[HSE06-D3(BJ)//r2SCAN+rVV10] LaF3(0001), ligand transfer F* + SiF2Cl2 → Cl* + SiF3Cl, which hands Cl to a top La atom (originally bonded to 9 F), 1.33 nm² cell (remark: not checked against measurements): energy of the most strongly bound state found relative to the separated reactants = -1.61 eV
[RPBE//r2SCAN+rVV10] amorphous AlOF, ligand transfer F* + SiHCl(CH3)2 → Cl* + SiHF(CH3)2, which hands Cl to a top Al atom (originally bonded to 4 F and 2 O), 1.39 nm² cell (remark: not checked against measurements; one site of one small amorphous model; the starting site has a lower form): energy of the most strongly bound state found relative to the separated reactants = -0.64 eV, reaction energy from the most stable bound state found to the separated products = 0.74 eV
[rev-vdW-DF2//r2SCAN+rVV10] amorphous HfO2 with 6.7 F per nm², ligand transfer F* + Al(CH3)3 → CH3* + AlF(CH3)2, which hands CH3 to a top Hf atom (originally bonded to 5 F and 1 O), 1.19 nm² cell (remark: not checked against measurements; one patch of a glass that a learned potential made; the surface is metastable, as it has a lower form): energy of the most strongly bound state found relative to the separated reactants = -1.85 eV, reaction energy from the most stable bound state found to the separated products = 2.02 eV
[r2SCAN+rVV10] HfOF2 (amorphous), ligand transfer F* + Al(CH3)3 → CH3* + AlF(CH3)2, which hands CH3 to a top Hf atom (originally bonded to 6 F), 1.39 nm² cell (remark: not checked against measurements; one site of one small amorphous model): energy of the most strongly bound state found relative to the separated reactants = -2.16 eV, reaction energy from the most stable bound state found to the separated products = 2.39 eV